formula & symmetry & case & theory & remark & result \\
\hline
Ru & No. 194 & ordered Os-for-Ru substitution (1 per 16 Ru sites), neutral Ru15Os cell of symmetry P-6m2, in tension along [0001], other stresses relaxed & DFT-PBEsol & not checked against measurements; earlier instabilities weren't tested; the pure host has one before its peak & ideal tensile strength (first maximum of the true stress) 47.0 GPa; ε_eng at peak tensile stress 10.6 % \\
Ag in place of Cu at a Σ5 symmetric tilt grain boundary in FCC Cu (boundary plane (310), tilt axis [001]) & - & one Ag atom per 0.20 nm² of boundary, pulled along its normal at 0 K with the lateral lattice held, 40-site bicrystal 3.6 Å across at its narrowest with boundaries 12 Å apart & DFT-r2SCAN & not checked against measurements; usually a few % past an instability & ideal strength in tension, taken as the highest normal stress 16.4 GPa \\